DFT results

At the RPBE level, HfZrH4 (C2/m) shows a near-Fermi-level density of states (DOS, window half-width ≈ 0.4 eV) of 0.218 states/eV per atom.
At the DFT-LDA level, a Li2AgPb(110) slab (F-43m) (7.0 Å slab) shows a workfunction of 4.13 eV.
At the GGA-PBEsol level, In4GaAlN6 (Cm) shows an electron effective mass of 0.08 m_0.
According to PET-OMat-S (machine-learned potential), Mg substituting for Al (site 1 of 2) in Ga2AlAs3 (P1) (1 in 4) has an energy of substitution of 0.55 eV.
At the GGA-PBE level, SnSi5C2 (P-42m) shows a near-Fermi-level density of states (DOS, window half-width ≈ 0.4 eV) of 0.365 states/eV per atom and a max. Γ phonon freq. (computed cell) of 832.2 cm-1.
According to PBE+D3(BJ), NbWS3Se (P3m1) (ε_biaxial = +2%, strain plane (0001)) (remark: doubtful) has a near-Fermi-level density of states (DOS, window half-width ≈ 0.4 eV) of 0.374 states/eV per atom.
According to r2SCAN meta-GGA, K_Ba in cubic BaCl2 (Fm-3m) (K doping level: 12.5%) (remark: doubtful: the moment doesn't fit the electron count, so bands are partly filled on this k-mesh) has a M_tot per cell of 0.897 Bohr magnetons and a maximum spin magnetic moment on a single atom of 0.063 Bohr magnetons.
According to MACE-MPA-0 (machine-learned potential), Cs5Rb6NaO12 (Pmm2) (remark: doubtful: the cell and its end members may not have kept one structure) has a ΔH_mix relative to CsRbO2 (Pmmn) and RbNaO2 (Pmmn) of 10.87 meV/atom.
According to HSE06@PBE, Mg2Zn4S3Te3 (P3m1) has a calculated widest gap in the density of states around EF of 1.492 eV and a calculated E_LUMO − E_HOMO of 1.492 eV.
According to HSE06@PBE, a Pb2SnSe2Te(010) slab (Imm2) (6.2 Å slab) has a calculated min. direct gap of 1.228 eV.
At the AM05 level, the (010) surface of SrCaCd4Sb4 (C2/m) (4.7 Å film) (remark: doubtful: it includes the strain energy of another functional's geometry) shows a surface energy γ of 0.48 J m-2.
At the HSE06+D3(BJ) level, a sheet of AlN shows a conduction band minimum below the vacuum level of 2.08 eV.
At the r2SCAN meta-GGA level, Ba2MnCoO6 (P-3m1) shows a net spin moment of 0.40 μB/atom.
According to r2SCAN meta-GGA, the (100) surface of Sc3CoC4 (Immm) (5.1 Å film) has a surface energy γ of 2.47 J m-2.
According to PET-OMat-S (machine-learned potential), a wurtzite BP(11-20) slab (7.9 Å slab) has a surface energy γ of 1.70 J m-2.
According to GGA-PBE, a (100)-oriented film of GaAlO3 (roughly 12 angstroms thick, using the ordered phase's crystallographic axes, outermost aluminum atoms replaced by scandium) has a conduction band minimum below the vacuum level of 2.96 eV.
According to r2SCAN meta-GGA, Ta2WCN2 (Amm2) has a heat of formation of -0.90 eV per atom.
According to DFT-LDA, Zn_Ga (site 2 of 5) in Ga5AlAs6 (P3m1) (1 in every 15 substituted) has a calculated widest gap in the density of states around EF of 0.256 eV and a calculated E_LUMO − E_HOMO of 0.000 eV.
At the GGA-PBEsol level, In2ScGaZn2O8 (Pm) shows a mean Ga–neighbor distance (5 nearest neighbors) of 1.933 Å and a mean Sc–neighbor distance (5 nearest neighbors) of 2.020 Å.
According to MACE-MPA-0 (machine-learned potential), a Hf2Ge(101) slab (I4/mcm) (4.1 Å slab) has a surface energy γ of 1.78 J m-2.
At the r2SCAN meta-GGA level, a neutral Co vacancy (next to 6 Co, 3 Ge and 4 Si) in Co2GeSi (P21) (32-atom cell, from the pure elements) shows an E_form of 0.85 eV.
At the GGA-PBE level, a sheet of Cr2Br3Cl3 (remark: doubtful) shows an E_vac − E_VBM of 6.32 eV.
At the AM05 level, Sb_Si in FeB-type TiSi (Pnma) (Sb doping level: 6.25%) shows a near-Fermi-level density of states (DOS, window half-width ≈ 0.4 eV) of 0.421 states/eV per atom.
At the GGA-PBEsol level, a TiNbO4(100) slab (I-4m2) (5.9 Å slab) shows a near-Fermi-level density of states (DOS, window half-width ≈ 0.2 eV) of 0.345 states/eV per atom, a spin polarization around the Fermi energy of 24.28 % and a maximum spin magnetic moment on a single atom of 0.390 Bohr magnetons.